At the DFT-HSE06 level, Y-site Bi in cubic yttrium(III) oxide (charge -1, spin 1/2, on the Y site with 6 O at a mean 2.28 Å, about C3 symmetry, nucleus: Bi with 6 O at 2.37 to 2.61 Å, part of the defect and with the most spin) (remark: this charge is never the stable one; the isotropic part lacks core polarization) shows a smallest-magnitude principal value of the ²⁰⁹Bi hyperfine tensor of -370 MHz, a ²⁰⁹Bi hyperfine coupling, principal component of middle absolute value of -2214 MHz and a principal hyperfine constant A of ²⁰⁹Bi with the greatest absolute value of -2214 MHz.
According to DFT-HSE06, Zn-site Bi in wurtzite zinc monoxide (charge +2, spin 1/2, about C3v symmetry, nucleus: Bi with 4 O at 2.10 to 2.11 Å, part of the defect, 2.1 Å from the atom with the most spin) (remark: the isotropic part lacks core polarization) has a smallest-magnitude principal value of the ²⁰⁹Bi hyperfine tensor of 19467 MHz, a ²⁰⁹Bi hyperfine coupling, principal component of middle absolute value of 19467 MHz and a principal hyperfine constant A of ²⁰⁹Bi with the greatest absolute value of 19504 MHz.